Simulation summary

Ba2Bi2O5 (P21/c), (100) surface by r2SCAN+rVV10 -> ionization potential 5.0 eV
WO2F2 (Pmc2_1), (100) surface by r2SCAN+rVV10 -> ionization potential 9.1 eV
Mg3TeSe2 (Cc), (010) surface by r2SCAN+rVV10 -> ionization potential 6.3 eV
zinc-blende SiC, (110) surface by r2SCAN -> ionization potential 5.7 eV [experiment: SiC (cubic, F-43m): ionisation energy = 7 eV (photoemission threshold)]
BaLa2PdO5 (P4/mbm), (101) surface by r2SCAN -> ionization potential 3.8 eV
Sb(N3)3 (P-1), (010) surface by r2SCAN+rVV10 -> ionization potential 7.1 eV
Ni2GaO2(BO3) (Pbam), (201) surface by r2SCAN+U -> ionization potential 5.7 eV
β-NaFeO2-type LiInS2, (010) surface by r2SCAN -> ionization potential 6.5 eV
Ba3InAs3 (Pnma), (100) surface by r2SCAN+rVV10 -> ionization potential 2.8 eV
ThOTe (P4/nmm), (001) surface by r2SCAN -> ionization potential 5.8 eV
SrInAlTe4 (P4/nbm), (100) surface by r2SCAN -> ionization potential 5.8 eV
CuGa3As2Se2 (P-4m2), (001) surface by r2SCAN -> ionization potential 5.8 eV
KVMoO6 (Pnma), (101) surface by r2SCAN -> ionization potential 6.8 eV
InGeSe (R-3m), (0001) surface by r2SCAN+rVV10 -> ionization potential 5.7 eV
Hg2CdZnS4 (I-42m), (001) surface by r2SCAN -> ionization potential 5.9 eV
K2CdTe2 (Ibam), (010) surface by r2SCAN+rVV10 -> ionization potential 4.3 eV
Mg3TeO6 (R-3), (11-20) surface by r2SCAN -> ionization potential 5.8 eV
Ag2HgSe2 (P2_1/c), (011) surface by r2SCAN+rVV10 -> ionization potential 5.5 eV
Ga2BiP (I-42d), (110) surface by r2SCAN+rVV10 -> ionization potential 4.8 eV
Cu3TaSe2S2 (Cmm2), (110) surface by r2SCAN -> ionization potential 4.7 eV
BiCuOSe (P4/nmm), (102) surface by r2SCAN -> ionization potential 4.0 eV
ZnZrN2 (Pna2_1), (110) surface by r2SCAN -> ionization potential 4.7 eV
K2NaGaP2 (Ibam), (010) surface by r2SCAN+rVV10 -> ionization potential 2.2 eV
perovskite CaMnO3 (Pnma), (121) surface by r2SCAN+U+rVV10 -> ionization potential 6.6 eV